{"compound": "orthorhombic RbKInF5", "space_group": "Pmmm", "method": "r2SCAN", "E_f [eV per atom]": -2.91}
{"compound": "monoclinic Mn3BiI3", "space_group": "Pm", "method": "r2SCAN", "remark": "not the ground state; doubtful: it relaxed to a cell whose proportions differ from the given one's by over 8%", "E_f [eV per atom]": -0.48}